Simulation summary

According to r2SCAN+U shifted to the HSE06 gap, Cd1 F6 Li2 Ni1 (R3) has a n⊥c (λ = 589 nm) of 1.52 and a c-axis refractive index at 589 nm of 1.51.

At the HSE06 hybrid DFT level, F1 K2 S2 V1 (P-3m1) shows a calculated smallest direct band-gap energy Eg,dir of 2.16 eV.

According to r2SCAN meta-GGA, Cu1 Gd1 Ra1 S3 (Cmcm) has an average partial charge on radium by Bader partitioning of 1.53 e, an average partial charge on gadolinium by Bader partitioning of 1.90 e, an average partial charge on copper by Bader partitioning of 0.41 e and an average partial charge on sulfur by Bader partitioning of -1.28 e.

According to r2SCAN meta-GGA, BaTiPdAs2 (I-4m2) has a number of electrons in occupied 4s states per As atom of 1.7, a centroid of the occupied As 4s PDOS (E_VBM = 0) of -11.30 eV, a number of electrons in occupied 4p states per As atom of 4.2 and a centroid of the occupied As 4p PDOS (E_VBM = 0) of -3.27 eV.

At the r2SCAN meta-GGA level, Al1 B1 H3 Na1 O10 P2 (C2/c) shows an electron DOS mass mde of 0.50 m₀, a 300 K effective density of conduction-band states NC of 9e+18 cm^-3, an E_CB2 − E_CB1 of 2.09 eV, a hole effective mass of 8.4 m₀, a DOS effective mass m*_DOS (holes) of 12 m₀ and a Nv at 300 K of 1.1e+21 cm^-3.

At the r2SCAN+U level, Cl5 Cs2 S1 U1 (I4mm) shows a volume of 34 A^3/atom.

At the r2SCAN meta-GGA level, Ba1 Cu1 Ge2 Ni1 (I-4m2) shows an interband contribution to ε2 at 0.5 eV of 12, an interband contribution to ε2 at 0.75 eV of 16, an interband contribution to ε2 at 1 eV of 20, an interband contribution to ε2 at 1.25 eV of 26, an interband contribution to ε2 at 1.5 eV of 23 and an interband contribution to ε2 at 2 eV of 10.

At the r2SCAN+U level, Sr2Ca6Mn7FeO24 (Amm2) shows a N_4d(EF) of Sr in states/(eV·Sr atom) of 0.003, a N_3d(EF) of Ca in states/(eV·Ca atom) of 0.004, a N_3d(EF) of Mn in states/(eV·Mn atom) of 0.015, a N_3d(EF) of Fe in states/(eV·Fe atom) of 0.14 and a N_2p(EF) of O in states/(eV·O atom) of 0.12.